Calculated properties

We ran TPSS on GaAl4Sb5 (I-4m2) and found that its electron effective mass is 0.15 mₑ.
We ran PBEsol on VIrGa (I4mm) and found that its bulk elastic modulus is 218 GPa.
We ran PBEsol on BeCdSeTe (Pmm2) and found that its lowest ω_opt(Γ) (< 0 if imaginary) is 64.05 cm-1.
When HgBi2 (P-3m1) is calculated with PBEsol, the atomic volume is 30.5 A^3/atom.
When MoVC (Cmmm) is calculated with r2SCAN-L, the DOS within ~0.2 eV of EF is 0.746 states/eV per atom.
We ran PBEsol on YAlO2S (P4mm) and found that its computed direct band gap is 3.397 eV.
When Mg4NiRh (Cmmm) (-2% biaxial strain in the (010) plane) is calculated with PET-OMat-S (machine-learned potential), the E_strained − E_unstrained is 5.428 meV/atom and the average in-plane stress (tensile positive) is -2.695 GPa.
We ran PET-OMAD-S (machine-learned potential) on HfIrAuSn (I-4m2) and found that its lowest ω_opt(Γ) (< 0 if imaginary) is 59.13 cm-1.